Simulation summary

1. tetragonal NiZrGeAs (P4/nmm, tetragonal), substitutional Pt on the Ni site, 1 in 8: BEEF-vdW near-Fermi-level density of states (DOS, window half-width ≈ 0.4 eV) 0.592 states/eV per atom, spin polarization near the Fermi level -10.65 %, maximum local spin moment 0.241 μB
2. orthorhombic Mg$_4$NiZn (Fmmm, orthorhombic), substitutional Au on the Zn site, 1 in 4: DFT (PBEsol) near-Fermi-level density of states (DOS, window half-width ≈ 0.4 eV) 0.412 states/eV per atom
3. hexagonal ZrCu$_2$Ga (P6$_3$/mmc, hexagonal), substitutional Nb on the Zr site, 1 in 8: DFT (PBEsol) near-Fermi-level density of states (DOS, window half-width ≈ 0.4 eV) 0.411 states/eV per atom
4. tetragonal LaFeIrSi$_2$ (I$\bar{4}$m2, tetragonal), substitutional Ca on the La site, 1 in 5: HSE06 hybrid DFT near-Fermi-level density of states (DOS, window half-width ≈ 0.4 eV) 0.337 states/eV per atom
5. trigonal ZrNb$_2$CN$_2$ (P$\bar{3}$m1, trigonal): HSE06 hybrid DFT near-Fermi-level density of states (DOS, window half-width ≈ 0.4 eV) 0.307 states/eV per atom
6. monoclinic SrPtPd$_2$As (C2/m, monoclinic), substitutional La on the Sr site, 1 in 6: DFT (PBEsol) near-Fermi-level density of states (DOS, window half-width ≈ 0.4 eV) 0.461 states/eV per atom
7. cubic ScPt$_7$ (Fm$\bar{3}$m, cubic), neutral O interstitial, 32-atom cell: TM near-Fermi-level density of states (DOS, window half-width ≈ 0.4 eV) 0.902 states/eV per atom
8. tetragonal FeGe$_2$ (I4/mcm, tetragonal): MS1 near-Fermi-level density of states (DOS, window half-width ≈ 0.4 eV) 0.374 states/eV per atom, spin polarization near the Fermi level 4.21 %, maximum local spin moment 1.492 μB [experiment: ordered moment 1 μB (for Fe, 4.2 K, approximate)]
9. rhombohedral In$_2$S (R$\bar{3}$m, rhombohedral), substitutional Cd on the In site (3-fold site), 1 in 16: DFT (PBEsol) near-Fermi-level density of states (DOS, window half-width ≈ 0.4 eV) 0.307 states/eV per atom
10. tetragonal AgInGa$_2$ (P4/mmm, tetragonal), neutral antisite Ag on the In sublattice, 32-atom cell: r2SCAN+D3(BJ) near-Fermi-level density of states (DOS, window half-width ≈ 0.4 eV) 0.361 states/eV per atom
11. rhombohedral ordered Ga$_{1.5}$Al$_{0.5}$NP (R3m, rhombohedral): DFT-LDA near-Fermi-level density of states (DOS, window half-width ≈ 0.4 eV) 0.081 states/eV per atom
12. trigonal TaCrN (P31m, trigonal), substitutional O on the N site (site 2 of 2), 1 in 9: DFT (PBEsol) near-Fermi-level density of states (DOS, window half-width ≈ 0.4 eV) 0.748 states/eV per atom